Simulation summary

r2SCAN on r2SCAN+rVV10 geometries predicts that a C atom (in C6H18Cl2GeSbSi2; bonded to 3 H and Si; one of 6 alike) of the adsorbed product of the step O-GeCl3* + Sb(SiMe3)3 → O-GeCl2(Sb(SiMe3)2)* + SiMe3Cl (earlier: GeCl4 binds at O-H and loses Cl as HCl) on hydroxylated α-cristobalite SiO$_{2}$(101) (single silanols, 4.9 OH/nm²) (coverage 0.61 per nm²) (remark: the product may have lower forms) has a Bader effective charge of carbon in the ground state of -0.72 e and a difference between the highest and lowest initial-state C 1s shifts of like atoms of 0.22 eV.
rev-vdW-DF2 gives Ru(Me-amd)2(CO)2 adsorbed on Ru(10-15) precovered with 23.6 B per nm² (1.69 nm² cell, Me-amd: N,N'-dimethylacetamidinate) (remark: the search may have missed a lower arrangement of the layer) a closest N(ads)–B(surf) contact of 1.55 Å, a closest C(ads)–B(surf) contact of 1.58 Å, a closest O(ads)–B(surf) contact of 1.46 Å, a longest Ru–N bond in the adsorbed species of 2.34 Å, a longest C–N bond in the adsorbed species of 1.48 Å and a longest intra-adsorbate C-C bond length of 1.50 Å.
ωB97X-D3(BJ) gives the gas-phase protolysis WH2Cp2 + CH3C(O)OH → WH(CH3C(O)O)Cp2 + H2 a d(W-H) for the reacting bond of reactant 1 of 1.70 Å, a Mayer bond order (MBO) of the reactive W–H bond in the first reactant of 0.90, an atomic charge of W in the first reactant from Hirshfeld population analysis of 0.17 e, an internuclear distance of the reacting H–O bond in the second reactant of 0.97 Å and a H-O Mayer BO (reacting bond, reactant 2) of 0.95.
r2SCAN-D4//ωB97X-D3(BJ) gives the gas-phase ligand exchange SiH3N(CH3)2 + In(CH3)3 → SiH2(CH3)(N(CH3)2) + InH(CH3)2 (remark: not checked against measurements) a ΔH‡ (298 K, singlet path, vs. separated reactants) of 72.1 kJ mol⁻¹.